Computed values

O7Sc2SiTi (Cm), under biaxial strain of -3.6% in the (001) plane by rigid-ion Morse (force field) -> average volume per atom 12.0 Å3/atom
B2SiTi3 (P6_3/mmc) by DFT-PBE -> D_calc 4.066 g/cm³, average distance from each atom to its closest neighbor 2.298 Å, unit-cell parameter a 3.147 Å, unit-cell parameter c 18.41 Å, average of the 6 shortest interatomic distances from the B site 2.234 Å
AgZn (Pm-3m), lattice fixed to that of AgCd by DFT-PBEsol -> calculated E_g 0.00 eV [measured: unstrained AgZn (phase not stated): band gap = 0 eV (metallic, no gap)]
AlNaTe2 (I4/mcm) by DFT-PBEsol -> E_f -0.65 eV per atom
AsC2ClCo4 (P-6m2) by DFT-r2SCAN -> average volume per atom 10.8 Å3/atom
Si2CGe (P-4m2), +2% uniaxial strain along [110] by LAK -> total energy per atom referenced to zero strain 3.815 meV per atom, stress along the uniaxial loading direction (positive for tension) 4.088 GPa
ordered Sn0.5Ge0.5Se (R-3m), +1.5% strain along the [1-100] axis, no transverse cell relaxation by PET-OMAD-S (machine-learned potential) -> total energy per atom referenced to zero strain 1.627 meV per atom, stress along the uniaxial loading direction (positive for tension) 1.431 GPa
Ga2LiNi (Fm-3m) by DFT-PBE -> average volume per atom 13.1 Å3/atom
CoFePt (I4mm) by DFT-PBEsol (remark: doubtful: it includes the strain energy of another functional's geometry) -> E_f -0.04 eV per atom
BaCd2Sb2 (Cmc2_1) by PET-OMat-S (machine-learned potential) -> lowest optical phonon frequency at Γ (imaginary shown as negative) -40.37 cm⁻¹
MoSeTe (P-6m2), biaxially strained by +2.4% in the (0001) plane, cell otherwise fixed by HSE03 -> calculated E_g (direct) 0.537 eV
Sn3P2S3 (P-62m) by r2SCAN+rVV10 -> N(E) within ~0.2 eV of E_F 0.440 states/eV per atom